When an excess Ti atom in non-crystalline HfO₂ (charge +4, mean over cells) is calculated with RPA on r²SCAN's orbitals (remark: not checked against measurements; a learned potential made the glass; a saddle is unconfirmed; a lower path may be missing; may be too low, as a lower state was found; from 1 of 4 cells), the barrier change versus r2SCAN for 10 Å migration from the most stable site is 0.13 eV. We ran r2SCAN on a free-standing 1.02 nm diameter [10-10] nanowire of Ti (P63/mmc) (24 atoms per repeat) (remark: magnetic here, unlike the bulk, perhaps spuriously) and found that its mean relative bond-length change Δd/d0 on relaxing the ideal bulk-truncated structure is -2.1 % and its maximum internuclear distance across the wire is 8.8 Å. We ran r²SCAN+rVV10 on the reaction O-H* + VOCl3 → O-VOCl2* + HCl (first ligand exchange) on hydroxylated monoclinic HfO₂(1̄11) with 2.3×10¹⁴ cm⁻² terminal and 2.3×10¹⁴ cm⁻² bridging OH groups (1.31 nm² cell) and found that its product-state bond length of the newly formed V–O bond is 1.88 Å. When F diffusion along the coincidence interface of Ir(111) with N-terminated TiN(111) (matched at 16:13 surface cells, rotated by 13.9°, TiN strained by 0.8% and 0.8%) is calculated with PBEsol (remark: the same calculation in r2SCAN missed its lab check; an idealized interface), the diffusion barrier of interstitial F along [1̄01] is 1.93 eV and the diffusion barrier of interstitial F along [12̄1] is 1.93 eV. When the Ir_Si defect in 4H-silicon carbide (4H polytype, charge -1, spin 1, on the hexagonal site of Si, about Cs symmetry, nucleus: Ir with 4 C at 2.01 to 2.08 Å, part of the defect and with the most spin) is calculated with PBEsol on HSE06 geometries (remark: the ground state is unsure), the site spin magnetisation (Voronoi-cell integration) is 0.669 electrons. When an O atom (bonded to 3 Ga; 2.43 Å from the defect) at an O vacancy holding two H (charge 0; as two H on metals; the missing O was bonded to 2 Ga and 2 Zn; nearest metals Zn at 1.7 Å, Ga at 2.0 Å, Ga at 2.2 Å, Zn at 2.4 Å and Zn at 3.5 Å) in a-Ga-Zn-O (cation ratio Ga:Zn = 2:1) is calculated with r2SCAN (remark: not checked against measurements; a learned potential made the glass; with the core hole its sign may differ), the O 1s binding energy shift in the initial-state approximation, relative to the O mean in the pristine film is -0.42 eV and the defect-induced initial-state shift in the O 1s binding energy of the same atom is 0.28 eV. When an ordered monolayer of the alcohol C18H38O (R-OH → RO* + ½ H2, R = octadecyl) on pristine (110) facet of Ta is calculated with BEEF-vdW on rev-vdW-DF2 geometries (remark: not checked against measurements; a small difference, which magnifies errors), the differential reaction energy per molecule from 3.72 to 4.35 molecules/nm² (negative = favorable) is -3.5 eV and the differential reaction energy per molecule from 4.35 to 5.21 molecules/nm² (negative = favorable) is -1.9 eV. We ran ωB97M-V/C-PCM//B3LYP-D4 on neutral Ga–O bond hydrolysis in GaCl₂(H₂O)–OGa(OH)₂(H₂O) (Ga₂O₃ cluster model) in water (3 further explicit waters, in pure water, hydrolysis) (remark: this method missed its lab check; the change with temperature is unreliable; the metal has fewer neighbors than in many solids, so may react far more easily than its film; the metal may hold too few waters; ωB97M-V's barriers on metals are below measured ones; forms with a further bridge, which can be much lower, were left out) and found that its decadic logarithm of the Eyring–Polanyi rate per bond in s⁻¹ at 80 °C in neat water is 9.1 and its decadic logarithm of the Eyring–Polanyi rate per bond in s⁻¹ at 160 °C in neat water is 8.3. When inward hopping of N at the Rh (100) facet (the most weakly bound atom of an adsorbed layer of 10.4 N atoms/nm² (6 per cell), with the others left on the surface, from its most stable site up to 2.15 Å deep to that 2.15 to 4.3 Å deep) is calculated with rev-vdW-DF2 + harmonic transition-state theory (remark: not checked against measurements; a whole plane shifted sideways, so it may depend on the slab's size; metastable, as a structure with one of the layer's atoms under the surface lies lower), the base-10 logarithm of the rate constant in s⁻¹ at 200 °C is 4.5, the base-10 logarithm of the rate constant in s⁻¹ at 300 °C is 6.0 and the base-10 logarithm of the rate constant in s⁻¹ at 400 °C is 7.0. When interstitial F in rhombohedral LaAlO3 (R-3c) is calculated with r²SCAN with HSE06 band edges (remark: a lower state may be missing), the highest stable charge q is 1 e and the lowest stable charge state q is -1 e. When gaseous TeCl(OEt) (name: chloro(ethoxo)tellurium) is calculated with binary-encounter-Bethe (BEB) theory on G0W0 levels//ωB97X-D3(BJ) (remark: this method missed its lab check), the peak total electron-impact ionisation cross-section is 16.1 Å². We ran PBEsol on the band of the O-H stretch of OH bonded to Si (one mode per cell) at the reacting site after the step O-HfCl3* + H → O-HfCl2* + HCl (earlier: HfCl4 binds at O-H and loses Cl as HCl) on hydroxylated α-cristobalite SiO₂(101) (single silanols, 4.9 OH/nm²) (1.6 nm² cell) (remark: such values missed their lab check in r2SCAN+rVV10; the product may have lower forms) and found that its ν̃_harm is 3711 1/cm. When the product complex of the gas-phase protolysis Rh(Me-amd)(CO)2 + N2H4 → Rh(NH2NH)(CO)2 + HMe-amd (singlet; HMe-amd: N,N'-dimethylacetamidine, Me-amd: N,N'-dimethylacetamidinate) is calculated with ωB97X-D3(BJ), the ΔS(298 K, 1 bar) relative to separated reactants is -169.3 J/(mol K) and the Hirshfeld charge of the first reactant fragment is 0.14 e. We ran rev-vdW-DF2 on SiI3OC(CH3)(CHC(CH3)(O)) adsorbed on Ni/Si-terminated NiSi(010) (axes b < a < c) (remark: a lower, chelated state may have been missed) and found that its smallest bond length between C of the adsorbate and Ni of the surface is 2.08 Å, its smallest bond length between C of the adsorbate and Si of the surface is 1.95 Å, its smallest bond length between O of the adsorbate and Si of the surface is 1.67 Å, its smallest bond length between I of the adsorbate and Ni of the surface is 2.69 Å, its longest C-C bond length in the adsorbate is 1.55 Å and its maximum C-O bond length within the adsorbate is 1.50 Å. We ran LAK on r²SCAN geometries on an O atom (bonded to 3 In; 2.72 Å from the defect) at an O vacancy holding one H (charge -1; as H on metal; the missing O was bonded to 4 In; nearest metals In at 1.7 Å, In at 1.9 Å, In at 2.6 Å, In at 2.6 Å and In at 4.0 Å) in amorphous In-Ga-Zn-O (In:Ga:Zn = 10:1:1) (remark: such values missed their lab check; a learned potential made the glass; it may ionize in a larger cell; metals trap two of the electrons, and in HSE06 such forms are almost never as stable as charge +1) and found that its ¹⁷O quadrupolar coupling constant C_Q is 4.09 MHz. We ran transition-state theory on r²SCAN+rVV10 on a single yttrium atom on the (100) face of platinum (remark: this method missed its lab check on barriers; the prefactor is assumed, and may be tenfold off) and found that its surface exchange rate per path for the adatom at 25 °C is 0.0033 s⁻¹, its surface exchange rate per path for the adatom at 100 °C is 3.2 s⁻¹, its surface exchange rate per path for the adatom at 250 °C is 8200 s⁻¹ and its surface exchange rate per path for the adatom at 400 °C is 640000 s⁻¹. When a Co atom (bonded to 7 C) of intact adsorbed CoCp(CO)2 on ZrO₂(1̄11) (monoclinic, hydroxylated, bridging OH at 4.5 nm⁻²) (coverage 0.75 per nm²) is calculated with PBEsol ΔSCF on r²SCAN+rVV10 geometries (remark: not checked against measurements; less sure for a transition metal in a compound), the shift in Co 2p3/2 binding energy relative to 7-fold C-coordinated Co in gaseous dicarbonyl(cyclopentadienyl)cobalt is -0.39 eV. We ran r²SCAN on r²SCAN+rVV10 geometries on Lu-for-Hf substitution at the (010)-plane 180° ferroelectric domain wall in o-phase (Pca2_1) Hf₀.₅Zr₀.₅O₂ (with the tetragonal pattern reversed and the polar layers in register, which is locally Pbca, cations ordered in planes that alternate along c, charge -1, defect at (0, 0, 0) of the non-polar parent's cell, one defect per 53 Å² of wall, wall moving with oxygen crossing the cation plane) (remark: not checked against measurements; uncorrected for its images' field, which can attract the wall) and found that its energy barrier for the domain wall to step through the defect in the easier direction is 0.880 eV, its domain-wall step barrier through the defect, harder direction is 0.901 eV, its highest overall energy barrier for domain-wall motion past the defect in the easier direction is 0.880 eV and its overall energy barrier for the domain wall to pass the defect, harder direction is 0.901 eV. We ran r²SCAN+rVV10 on the etch step CHF3(g) → CHF2 (on 1 Ag) + F (on 3 Ag) (CHF3 breaking its C-F bond) on bare silver (111) facet (1.15 nm² cell) (remark: not checked against measurements) and found that its reactant adsorption energy before reaction (negative means binding) is -0.23 eV and its reaction energy relative to the separated reactants is 0.66 eV. We ran ωB97M-V with measured sublimation enthalpies and rev-vdW-DF2's formation energy of the solid on the reaction 1/2 [RuCl2(CO)3]2(g) + 5/3 Al(C2H5)3(g) → RuAl(s) + 2/3 AlCl3(g) + 5 C2H4(g) + 3 CO(g) + 5/2 H2(g) (remark: this method missed its lab check) and found that its ΔH_298K for the reaction is 2.63 eV. When the reaction SiH2Cl2(g) → SiH2Cl* + Cl* (dissociative adsorption; SiH2Cl goes to the Ge atom and Cl to the Sn atom) at neighbouring atoms of two dimers in one row (bare Ge and bare Sn) on Ge(001)-(2×1) with all other surface sites capped by H (2.56 nm² cell) is calculated with transition-state theory on r²SCAN+rVV10 (remark: this method missed its lab check on barriers), the base-10 logarithm of the per-site rate (s⁻¹, per free site) of barrier crossing from the gas at 1 Torr and 300 °C is 0.7, the base-10 logarithm of the per-site rate (s⁻¹, per free site) of barrier crossing from the gas at 1 Torr and 400 °C is 0.8, the base-10 logarithm of the per-site rate (s⁻¹, per free site) of barrier crossing from the gas at 1 Torr and 500 °C is 0.9, the log10 of the rate coefficient in s⁻¹ for crossing the barrier out of the adsorbed state at 300 °C is 7.7, the log10 of the rate coefficient in s⁻¹ for crossing the barrier out of the adsorbed state at 400 °C is 8.4 and the log10 of the rate coefficient in s⁻¹ for crossing the barrier out of the adsorbed state at 500 °C is 8.8. We ran PBEsol on the band of the Si-Cl stretch of Cl bonded to Si (4 modes per cell) on Cl-terminated Si₀.₅Ge₀.₅(100)-(2×1) (one Cl per dimer atom) (1.2 nm² cell) (remark: one random arrangement of the alloy) and found that its average interatomic distance in the bonds that stretch is 2.050 Å. When the Zn_In defect in bixbyite indium(III) oxide (C2-symmetric In site, neutral, 1 unpaired electron, 1e20 defects/cm³) is calculated with HSE06 (partly with r²SCAN force constants) + T-matrix and Boltzmann transport (remark: the same calculation in r2SCAN missed its lab check; leaves out scattering by the defect's spin or reorientation; the change in the bonds probably reaches beyond the atoms calculated), the κL (300 K, boundary MFP 20 nm) is 3.33 W m-1 K-1, the κL (300 K, boundary MFP 100 nm) is 5.14 W m-1 K-1 and the κL (300 K, boundary MFP 1000 nm) is 8.26 W m-1 K-1. We ran harmonic transition-state theory on optB88-vdW//rev-vdW-DF2 on the reaction Ru(cyclo[CH2CHCHCHCHCH])(CO)3* → Ru(CO)3* + cyclo[CH2CHCHCHCHCH]* on Ru(10-15) (remark: the same calculation in rev-vdW-DF2 missed its lab check on barriers; an adsorbate's ring lies on the surface, and has nearly left its metal) and found that its log10(kf/s⁻¹) at 200 °C is 9.6, its log10(kf/s⁻¹) at 300 °C is 10.2 and its log10(kf/s⁻¹) at 400 °C is 10.6.